DFT results

With r2SCAN with semicore states, we obtain for an O atom (bonded to 1 In, 1 Ga and 1 Zn at 1.82 to 2.12 Å) in amorphous-phase InGaZnO4 (sample 8, generated by quenching, no defect introduced) (remark: such values missed their lab check; a learned potential made the glass) a C_Q(¹⁷O) of 4.52 MHz.